First-principles data

formula, symmetry, theory, remark, result
triclinic Mg2Cr2VO2(PO4)3, No. 1, r²SCAN+U, the crystal is unstable, −ΔE_rxn with H2O(s) 2.52 eV per molecule
wollastonite (CaSiO3), P-1, DFT-r2SCAN, -, −ΔE_rxn with H2O(s) 0.02 eV per molecule; mass of H₂O taken up from ice in the first step relative to the material's initial mass 5.2 %
stishovite (SiO2), No. 136, DFT-r2SCAN, the crystal is unstable, −ΔE_rxn with H2O(s) 0.63 eV per molecule
tetragonal CrNbO4, No. 109, r²SCAN+U, -, −ΔE_rxn with H2O(s) 0.09 eV per molecule